Calculated properties

Within HSE06 on r2SCAN geometries, one impact of a neutral 50 eV Ar atom on fluorinated monoclinic HfO2(-111), with 18.3 F per nm², after 4.6 exchanges per nm² of O for 2 F (incident along the normal, aimed at a point 0.1 Å from the highest Hf atom, on a line that passes 1.35 Å from F 1.2 Å above the top and 1.67 Å from F 1.0 Å above the top, slab at 0 K, at the moment of the greatest force on the projectile) (remark: not checked against measurements; one trajectory, not a mean) is found to have a potential energy (relative to the slab at rest and the projectile far away) of 33.82 eV.
Within r2SCAN+rVV10 on r2SCAN geometries, one impact of a neutral 75 eV Ar atom on clean β-Si₃N₄ (0001) surface after reconstruction (incident along the normal, aimed at a point 0.1 Å from the highest Si atom, on a line that passes 0.10 Å from Si 0.6 Å below the top and 1.66 Å from N at the top, slab at 0 K, at the moment of the greatest force on the projectile) (remark: not checked against measurements; one trajectory, not a mean) is found to have a potential energy (relative to the slab at rest and the projectile far away) of 37.29 eV.